Computed values

formula  system  theory  remark  result
the aqueous cleavage of the Si-Si bond of SiH(SiH3)(OH)-SiH3 (a cluster model of silicon) by water (helped by NH3)  3 further explicit waters, etchant at 1 mol/L, associative path  DLPNO-CCSD(T)/CBS//B3LYP-D4 plus ωB97M-V/SMD solvation  this method missed its lab check  ΔGRC relative to isolated reactants (T = 25 °C) 22.7 kJ mol⁻¹; relative Gibbs energy of TS1 (Si-O bond forming and H transfer, 25 °C, separated reactants taken as zero) 57.8 kJ mol⁻¹; Gibbs free energy at 25 °C of adduct intermediate Int1 referenced to the infinitely separated reactants 51.8 kJ mol⁻¹; ΔG‡ of TS2 (Si–Si scission, 25 °C) measured from the separated reactants 64.7 kJ mol⁻¹; G(INT2) − G(separated reactants) at 25 °C (bond broken, new group on the center) 46.7 kJ mol⁻¹; ΔG‡ for H transfer via TS3 measured from the separated reactants at 25 °C 52.4 kJ mol⁻¹
amorphous In-Ga-Zn oxide (In:Ga:Zn = 5:1:3)  Ga atom (bonded to 4 O; 3.32 Å from the defect) at interstitial H (charge -1; as H on metal; nearest metals Zn at 1.7 Å, In at 1.9 Å, In at 2.7 Å, In at 3.3 Å and Ga at 3.3 Å)  DFT (r2SCAN)  not checked against measurements; a learned potential made the glass; usually not the lowest form at this charge; without the cell's charged background, about 0.2 eV higher per unit of positive charge; with the core hole its sign may differ  initial-state Ga 1s core-level binding energy shift relative to the Ga average in the defect-free film 0.08 eV; initial-state gallium 1s core-electron binding energy minus that of the same atom without the defect -0.03 eV